{"compound": "amorphous Si3N4 film surface with NH2 and NH site densities of 4.3 and 4.3 nm⁻², respectively", "system": "reaction N-H* + BCl3 → N-BCl2* + HCl, supercell area of 1.16 nm²", "method": "ωB97M-V//r2SCAN+rVV10 with a CCSD(T) cluster correction", "remark": "not checked against measurements; its edge-sharing tetrahedra may be unusually reactive; one patch of a glass that a learned potential made; the slab has a lower form", "overall energy change of reaction from isolated reactants to isolated products [eV]": -0.67}
{"compound": "a free-standing (011) film of 5 cation layers cut from antipolar orthorhombic (Pbca) Hf0.5Zr0.5O2", "system": "indexed on a 10.0 × 5.2 × 5.1 Å cell, Hf and Zr in alternate planes, bare", "method": "r2SCAN on r2SCAN+rVV10 geometries", "remark": "not checked against measurements; it may have no barrier to the lower form; only metastable", "E_surf (mean of both faces) [J m-2]": 1.8, "E − E(bulk monoclinic P21/c) [meV per cation]": 873.7, "unsigned vacuum potential jump ΔV_vac between opposite faces [eV]": 0.57}
{"compound": "CH2CHCH2 adsorbed on Ir(111)", "system": "A = 1.03 nm²", "method": "optB88-vdW//rev-vdW-DF2", "adsorbate formation energy averaged over the layer, 1.0 nm⁻², with chemical potentials set by CH4(g) and H2(g) [eV]": 1.64, "adsorbate formation energy averaged over the layer, 1.9 nm⁻², with chemical potentials set by CH4(g) and H2(g) [eV]": 1.70, "adsorbate formation energy averaged over the layer, 2.9 nm⁻², with chemical potentials set by CH4(g) and H2(g) [eV]": 1.76, "adsorbate formation energy averaged over the layer, 3.9 nm⁻², with chemical potentials set by CH4(g) and H2(g) [eV]": 1.84, "adsorbate formation energy averaged over the layer, 4.8 nm⁻², with chemical potentials set by CH4(g) and H2(g) [eV]": 2.24, "adsorbate formation energy averaged over the layer, 6.8 nm⁻², with chemical potentials set by CH4(g) and H2(g) [eV]": 2.96}
{"compound": "zinc-blende GaAs", "space_group": "F-43m", "system": "interstitial H next to interstitial H, charge 0", "method": "r²SCAN", "remark": "such values missed their lab check; one k-point can split like atoms by about 0.3 eV", "As 3d core-electron binding energy shift ΔCEBE referenced to defect-free bulk (initial-state model, mean of 4 atoms at a distance of 2.8 Å from the defect centre) [eV]": -0.01, "As 3d core-electron binding energy shift ΔCEBE referenced to defect-free bulk (initial-state model, mean of 2 atoms at a distance of 2.9 Å from the defect centre) [eV]": -0.03}
{"compound": "low-density amorphous InGaZnO4 (4.75 g/cm³)", "system": "O atom (bonded to 3 Ga; 3.49 Å from the defect) at interstitial H (charge +1; as a hydroxyl; nearest metals Ga at 2.5 Å, In at 2.8 Å, In at 2.9 Å, In at 3.0 Å and In at 3.0 Å)", "method": "r²SCAN", "remark": "not checked against measurements; a learned potential made the glass; includes a lasting rearrangement of the glass; without the cell's charged background, about 0.2 eV higher per unit of positive charge; with the core hole its sign may differ", "O 1s binding energy shift in the initial-state approximation, relative to the O mean in the pristine film [eV]": 0.39, "defect-induced initial-state shift in the O 1s binding energy of the same atom [eV]": 0.69}
{"compound": "the gas-phase dissociative ionization e⁻ + AsH(NHMe)2 → AsH(NHMe) + NHMe⁺ (rearranged) + 2 e⁻", "method": "CCSD(T)//ωB97X-D3(BJ)", "remark": "not checked against measurements", "thermochemical reaction threshold ΔE(0 K) [eV]": 8.60}
{"compound": "antiparallel bilayer of SnSe2 with its upper layer shifted 1/6 of the cell's long diagonal from AbC CbA stacking", "system": "at +2% biaxial strain, sites lettered from the bottom, anions in capitals, AbC AcB is at 1/3", "method": "r2SCAN+rVV10", "remark": "not checked against measurements", "relative stacking energy (AbC AcB set to zero) [meV per unit cell]": 65.70, "vertical separation between the closest atomic planes of neighboring layers [Å]": 3.573, "potential step (top vacuum minus bottom vacuum) [mV]": 5.7}
{"compound": "amorphous InGaZnO_x (In/Ga/Zn molar ratio 1/4/1)", "system": "Zn atom (neighbours O at 1.91, 1.96 and 1.96 Å; nearest metal Ga at 2.61 Å; 4.74 Å from the defect) at an O vacancy holding one H (charge 0; as H on metal; the missing O was bonded to 1 In, 1 Ga and 2 Zn; nearest metals Zn at 1.7 Å, Zn at 1.9 Å, Ga at 2.2 Å, In at 2.4 Å and Ga at 3.5 Å)", "method": "LAK on r2SCAN geometries", "remark": "not checked against measurements; a learned potential made the glass; the isotropic part lacks core polarization; this form is never the stable one in HSE06", "⁶⁷Zn isotropic hf coupling [MHz]": 169, "⁶⁷Zn hyperfine principal value (smallest in magnitude) [MHz]": 156, "intermediate-magnitude principal value of the ⁶⁷Zn hyperfine tensor [MHz]": 157, "largest-magnitude principal value of the ⁶⁷Zn hyperfine tensor [MHz]": 193}
{"compound": "the gas-phase ion-pair formation e⁻ + Al(dmae) → Al⁺ + dmae⁻ + e⁻", "system": "dmae: 2-dimethylaminoethoxo", "method": "ωB97M-V//ωB97X-D3(BJ)", "remark": "not checked against measurements", "thermochemical reaction threshold ΔE(0 K) [eV]": 9.24}
{"compound": "monoclinic HfO2", "space_group": "P21/c, No. 14", "system": "Gd replacing Hf", "method": "HSE06", "remark": "the host's gap may be too narrow; not checked against measurements; 4f levels left out", "(1+/1−) defect level above the top of the valence band [eV]": 0.79, "(1+/1−) defect level below the bottom of the conduction band [eV]": 4.89}
{"compound": "AlMe3 adsorbed on bare Si(111), with adatoms and rest atoms (2×2)", "system": "coverage 0.65 per nm², intact", "method": "HSE06-D3//r2SCAN+rVV10", "remark": "the same calculation in r2SCAN+rVV10 missed its lab check; counts from the monomer, though the vapour can be largely dimers; at best metastable, as a reacted form is lower in r2SCAN+rVV10", "E_slab+ads − E_slab − E_ads,free [eV]": -1.26}
{"compound": "clean (0001) surface of cobalt", "system": "reaction [C6H5N]H* + Hf(NMe2)4 → [C6H5N]Hf(NMe2)3* + HNMe2 (Hf(NMe2)4 = tetrakis(dimethylamido)hafnium) at a full inhibitor layer of aniline (bound by aniline → C6H6N* + ½ H2; 2.0 per nm²), supercell area of 1.47 nm²", "method": "rev-vdW-DF2//r2SCAN+rVV10", "remark": "not checked against measurements; an unconfirmed saddle", "apparent barrier (transition state vs. separated reactants) [eV]": -0.09, "E_TS − E_IS, with the adsorbed state as initial state (IS) [eV]": 0.88}
{"compound": "RuO(CH3)F3* → RuOF3* + CH3* on Ru(0001)", "method": "rev-vdW-DF2", "remark": "this method puts whole depositions too far uphill", "surface reaction energy ΔE, each adsorbate in its own cell [eV]": -0.49}
{"compound": "layered hexagonal GaN doped with 8.33 cat% Yb, held flat", "system": "fully relaxed Ga44Yb4N48 supercell, one special quasi-random structure", "method": "GGA-PBEsol", "remark": "not checked against measurements", "relative energy with respect to the wurtzite phase [meV per formula unit]": 393.1}
{"compound": "gaseous SeBr2", "system": "name: selenium dibromide", "method": "ωB97M-V//ωB97X-D3(BJ)", "remark": "not checked against measurements", "IP_vert [eV]": 9.04, "adiabatic ionisation energy [eV]": 8.96, "VEA [eV]": 1.06, "adiabatic electron affinity (EA_a) [eV]": 2.45, "vertical detachment energy (VDE) of the anion [eV]": 3.76}
{"compound": "VO3", "space_group": "C2/m", "method": "rev-vdW-DF2", "remark": "not checked against measurements; has imaginary modes; open d shells are described poorly without a U", "G_f at 200 °C vs. solid V and O2 gas at 1 bar (harmonic) [eV atom⁻¹]": -1.747, "G_f at 300 °C vs. solid V and O2 gas at 1 bar (harmonic) [eV atom⁻¹]": -1.685, "G_f at 400 °C vs. solid V and O2 gas at 1 bar (harmonic) [eV atom⁻¹]": -1.623}
{"compound": "interstitial C at the Σ7 (321)[-111] symmetric tilt grain boundary in CsCl-type NiAl", "system": "3.26 solute atoms/nm²", "method": "LAK + Landauer transport", "remark": "the same calculation in r2SCAN missed its lab check on pure metals' clean boundaries; may not be converged", "additional specific resistance due to the solute [fΩ m²]": 0.082, "specific resistance (resistance × area) [fΩ m²]": 0.872, "mean reflection coefficient for electrons [%]": 47.6, "specific Landauer conductance (per unit area) [×10¹⁵ S/m²]": 0.5461}
{"compound": "AlMe3 adsorbed on a free monolayer of h-BN", "system": "coverage 0.74 per nm², intact", "method": "r2SCAN+rVV10", "remark": "not checked against measurements", "adsorption energy referenced to half a gas-phase Al2Me6 dimer [eV]": -0.03}
{"compound": "wurtzite GaN", "system": "Mg replacing Ga, charge state -1", "method": "HSE06 (partly with r2SCAN force constants) + T-matrix", "remark": "not checked against measurements; the defect's scattering is probably a little low; a weak resonance can come from the cell's size", "resonance frequency for phonon scattering [THz]": 7.7}
{"compound": "gaseous [NbI5]2", "method": "PBE0-D3(BJ)", "dipole moment [D]": 0.00, "E(HOMO) [eV]": -7.07, "theoretical H-L gap [eV]": 2.63, "zero-point vibrational energy [kJ/mol]": 19.1, "standard entropy S° at 298 K [J/(mol K)]": 745, "harmonic wavenumber of the strongest infrared band [cm^-1]": 244}
{"compound": "CO(ads) on Al3Ti(110) with Al termination", "method": "optB88-vdW//rev-vdW-DF2", "remark": "the same calculation in rev-vdW-DF2 missed its lab check", "chemisorption or physisorption energy (negative if bound) [eV]": -1.23, "E_form (ref. CH4(g), H2O(g), H2(g)) [eV]": 1.40}
{"compound": "W native oxide, modeled as a-WO3 with 4.1 OH/nm²", "system": "reaction O-H* + HfCl4 → O-HfCl3* + HCl at a full inhibitor layer of acetic acid (bound by AcOH + OH* → C2H3O2* + H2O; 3.4 per nm²), A = 1.46 nm², P = 10 Pa", "method": "transition-state theory on ωB97M-V//r2SCAN+rVV10", "remark": "not checked against measurements; from a constrained structure, not a true saddle; one patch of a glass that a learned potential made; with estimated vibrations", "log10 of the net rate per site in s⁻¹ at 150 °C, ignoring competing reactions": -6.6, "log10 of the net rate per site in s⁻¹ at 250 °C, ignoring competing reactions": -2.9, "log10 of the net rate per site in s⁻¹ at 350 °C, ignoring competing reactions": -2.1}
{"compound": "a-Ta2O5 slab with 4.7 surface OH per nm²", "system": "reaction O-H* + Hf(NMe2)4 → O-Hf(NMe2)3* + HNMe2 (Hf(NMe2)4 = tetrakis(dimethylamido)hafnium) at a full inhibitor layer of acetic acid (bound by AcOH + OH* → C2H3O2* + H2O; 3.9 per nm²), less one molecule per cell,, A = 1.27 nm², P = 10 Pa", "method": "transition-state theory on r2SCAN+rVV10", "remark": "not checked against measurements; from a constrained structure, not a true saddle; one patch of a glass that a learned potential made; the slab has a lower form; with estimated vibrations", "base-10 logarithm of the reverse rate coefficient in s⁻¹ at 250 °C": 5.4, "lg of the reactive collision probability at the surface at 250 °C": 0.0}
{"compound": "gaseous NiI2", "system": "name: nickel diiodide", "method": "ωB97M-V//ωB97X-D3(BJ)", "remark": "the ion may have a lower form", "energy change of the cation on relaxation from the neutral geometry (with rearrangement) [eV]": -0.21}